DFT results

With HSE06 ΔSCF on r2SCAN+rVV10 geometries, we obtain for a surface Al atom (bonded to 3 O, and to N of the adsorbate; 0.3 Å above the adsorbate-free surface's top heavy atom) beside reacted SiH3(NEt2) (split into C4H12NSi (on Al and O) and H (on Al)) on clean (0001) face of Al2O3 in the alpha phase (coverage = 0.73/nm2) (remark: its lab check passed, but had no case like this; other products may be lower) a XPS chemical shift of Al 2p3/2 from the substrate component of -0.50 eV. With r2SCAN ΔSCF on r2SCAN+rVV10 geometries, we obtain for a surface Al atom (bonded to 6 Ni and 2 Al, and to O of the adsorbate; 0.2 Å above the adsorbate-free surface's top heavy atom) beside intact adsorbed EtOH on bare NiAl(110) surface (coverage = 1.08/nm2) (remark: its lab check passed, but had no case like this) a XPS chemical shift of Al 2p3/2 from the substrate component of 0.44 eV, an Al 2p3/2 XPS shift due to initial-state effects, measured from the substrate's own peak of 0.53 eV and a final-state component of the Al 2p3/2 CLS (referenced to the substrate line) of -0.09 eV. With r2SCAN ΔSCF on r2SCAN+rVV10 geometries, we obtain for a surface Al atom (bonded to 6 Ru and 2 Al, and to O of the adsorbate; 0.1 Å above the adsorbate-free surface's top heavy atom) beside intact adsorbed AlMe2(OiPr) on bare RuAl(110) surface (coverage = 1.00/nm2) (remark: its lab check passed, but had no case like this; at best metastable, as a reacted form is lower) a XPS chemical shift of Al 2p3/2 from the substrate component of 0.69 eV, an Al 2p3/2 XPS shift due to initial-state effects, measured from the substrate's own peak of 0.72 eV and a final-state component of the Al 2p3/2 CLS (referenced to the substrate line) of -0.03 eV.